Simulation summary

When SnCaS$_3$ in Pnma, #62 is calculated with r2SCAN, the B$_0$ is 55 GPa. When Ni3Ir3Ga2 in Pmmm is calculated with r2SCAN, the B$_0$ is 241 GPa. We ran r2SCAN on Ti3O5(SeO3) in P1 and found that its B$_0$ is 84 GPa. When Au$_2$LaO$_4$ in C2/c, #15 is calculated with r2SCAN, the B$_0$ is 143 GPa.